Calculated properties

crystal  symmetry  method  distance to the next valence band [eV]
Dy2S5Zr  Pnma, #62  r2SCAN meta-GGA  0.12
CaKO4V  Cmcm, #63  r2SCAN meta-GGA  0.00
SiP2O7  Pa-3  r2SCAN meta-GGA  0.00
As2O12Zn7  Imma, #74  r2SCAN meta-GGA  0.17
AtBr2Na  R-3m, #166  r²SCAN+rVV10  0.00
Bi3O2S3  I4/mmm, #139  r²SCAN+rVV10  0.16
HfN3Ta  Pnma, #62  r2SCAN meta-GGA  0.56